Computed values

Within DFT-r2SCAN, ZrPdIn$_{2}$ (P4/mmm, no. 123) is found to have an E$_{form}$ of -0.53 eV atom⁻¹.
Within DFT-HSE06, Pb4SeS2Te (Cmmm) is found to have an avg. distance from S to its 6 NNs of 3.087 Å.
Within DFT-PBEsol, BeZn$_{4}$Te$_{5}$ (R3m, no. 160) is found to have a calculated smallest direct gap of 1.515 eV.
Rb$_{2}$MnSnS$_{4}$ (I$\bar{4}$2m, no. 121) was studied in Hartree-Fock, where its cell volume per atom equals 31.2 A^3/atom.
Within r2SCAN+D3(BJ), SbSBr (P3m1) is found to have a lowest ω$_{opt}$(Γ) (< 0 if imaginary) of 71.14 cm⁻¹.
Within DFT-PBEsol, Ca$_{2}$MgO$_{3}$ (Immm, no. 71) (under 3 GPa pressure) is found to have a lowest ω$_{opt}$(Γ) (< 0 if imaginary) of 105.0 cm⁻¹, an average high-frequency dielectric constant of 3.752 and a zero-frequency electronic refractive index (directional average) of 1.937.
Within DFT-r2SCAN, NbV$_{2}$CN$_{2}$ (Amm2, no. 38) (at the lattice parameters of NbMo$_{2}$CN$_{2}$) is found to have an average distance from each atom to its closest neighbor of 2.183 Å and an average of the 6 shortest interatomic distances from the V site of 2.189 Å.
Bi$_{4}$S$_{3}$ (R$\bar{3}$m, no. 166) was studied in rVV10, where its DOS within ~0.4 eV of E$_{F}$ equals 0.185 states/eV per atom.
Within DFT-r2SCAN, BaSrPtSi (R3m, no. 160) is found to have a D$_{calc}$ of 5.331 g/cc, an average distance from each atom to its closest neighbor of 2.880 Å, an a-axis lattice constant of 4.321 Å and an average of the 3 shortest interatomic distances from the Si site of 2.495 Å.
Within MACE-MPA-0 (machine-learned potential), TaRh (P4/mmm, no. 123) is found to have a lowest ω$_{opt}$(Γ) (< 0 if imaginary) of 84.27 cm⁻¹.
Within DFT-PBEsol, Hg$_{4}$SeTe$_{3}$ (Pmm2, no. 25) is found to have an arithmetic mean of the Voigt and Reuss shear moduli of 13.91 GPa, an E$_{Hill}$ of 37.74 GPa, a ν (Hill average) of 0.357, a longitudinal wave velocity of the polycrystalline aggregate of 2.803 km s⁻¹, a transverse elastic wave velocity in the polycrystal of 1.323 km s⁻¹ and a Debye temperature from elastic constants of 138.2 K.
BaYSb (P4/nmm, no. 129) was studied in PET-OMat-S (machine-learned potential), where its elastic stiffness coefficient c$_{44}$ equals 12.24 GPa, its ν (Hill average) equals 0.280, its longitudinal wave velocity of the polycrystalline aggregate equals 3.105 km s⁻¹, its transverse elastic wave velocity in the polycrystal equals 1.716 km s⁻¹ and its Debye temperature from elastic constants equals 171.5 K.
Within DFT-r2SCAN, InSnSb (P6$_{3}$mc, no. 186) (ε_[0001] = -1.2%, uniaxial) is found to have a cell volume per atom of 29.8 A^3/atom.
HfZr$_{2}$S$_{6}$ (C2/m, no. 12) was studied in r2SCAN+D3(BJ), where its cell volume per atom equals 22.6 A^3/atom.
LaYGaSi (Amm2, no. 38) was studied in DFT (LDA), where its cell volume per atom equals 23.4 A^3/atom.
CoZn3Te4 (P-42m) was studied in DFT-r2SCAN, where its net magnetization equals 0.00 μB per atom.
Within HSEsol, Hg5S3Te2 (Imm2) (on the lattice of Cd5S3Te2) is found to have a calculated E$_{g}$ of 0.00 eV.
AgAlSnSe4 (I-4) was studied in PET-OMat-S+D3(BJ) (machine-learned potential), where its E$_{form}$ equals -0.47 eV atom⁻¹.
BaMg$_{2}$P$_{2}$O$_{8}$ (P$\bar{3}$, no. 147) (at the lattice parameters of SrMg$_{2}$P$_{2}$O$_{8}$) was studied in DFT-HSE06, where its calculated E$_{g}$ equals 6.82 eV.
Lu$_{3}$Ni$_{2}$O$_{6}$ (I4/mmm, no. 139) was studied in PET-OMat-S (machine-learned potential) (remark: without LO-TO splitting), where its highest phonon wavenumber at q = 0 (without LO–TO splitting) equals 661 cm⁻¹.
Within DFT-HSE06, Na$_{2}$GeBr$_{2}$Cl$_{2}$ (Cmmm, no. 65) is found to have an effective mass of electrons of 0.54 mₑ.
NaBaHgBi (F$\bar{4}$3m, no. 216) was studied in WC, where its effective mass of electrons equals 0.16 mₑ.
ScInGaAl$_{3}$P$_{6}$ (P3, no. 143) was studied in PET-OMat-S+D3(BJ) (machine-learned potential), where its transverse elastic wave velocity in the polycrystal equals 3.037 km s⁻¹ and its Debye temperature from elastic constants equals 362.5 K.
VPt$_{5}$ (Cmmm, no. 65) was studied in DFT-HSE06, where its lowest ω$_{opt}$(Γ) (< 0 if imaginary) equals 95.62 cm⁻¹.